cubic SrTiO3 (Pm-3m) doped with H on 2.08% of the O sites (1.0×10²¹ cm⁻³) (periodic array of neutral dopants, at the undoped r2SCAN lattice, no spin-orbit coupling) was studied in DFT (r2SCAN) (remark: the same calculation in HSE06 missed its lab check), where its computed change in the band gap (undoped host with as many electrons in jellium) equals 0.088 eV, its optical effective mass (undoped host with as many electrons in jellium) equals 0.740 m_e and its unscreened plasma energy (undoped host with as many electrons in jellium) equals 1.40 eV.

Within ωB97M-V/SMD//B3LYP-D4 with no outer waters, the aqueous conversion of [Cr(C2H4NO2)2(H2O)2]⁺ (octahedral, quartet, ligand bound by 2 amine N and 2 carboxyl O) to [Cr(C2H4NO2)(C2H5NO2)(OH)(H2O)2]⁺ (octahedral, quartet, ligand bound by 1 amine N and 2 carboxyl O, protonated at amine N) (balanced by liquid water; ligand, in any protonation state: glycinate) (remark: not checked against measurements) is found to have a standard Gibbs energy change at 25 °C of 28.5 kJ/mol.

Within PBEsol on r2SCAN+rVV10 geometries, an m-ZrO2 (-111) slab in vacuum (P21/c, 6 cation layers) (bare, doped with 2 Dy for Zr and 1 O vacancy per 44 Å² cell, dopants in the outermost cation layer) (remark: not checked against measurements) is found to have a solution energy (taking up bixbyite Dy2O3 and giving off monoclinic ZrO2) of -0.283 eV per Dy and a change on doping in the vacuum-level step (face near the dopants minus far face) of -0.95 eV.

He migration by the interstitial mechanism in Ti2N (P42/mnm) (in the slowest direction, within the (001) plane) was studied in r2SCAN + harmonic transition-state theory (remark: not checked against measurements; in at least one functional the barrier is too small to resolve; rough, as the barrier is comparable to kT), where its log10 of the diffusivity in m²/s (100 °C) equals -14.4, its log10 of the diffusivity in m²/s (400 °C) equals -11.2, its log10 of the diffusivity in m²/s (800 °C) equals -9.8, its activation energy of diffusion (Arrhenius slope at 400 °C) equals 0.53 eV and its log10 of the diffusion prefactor D0 in m²/s (400 °C) equals -7.3.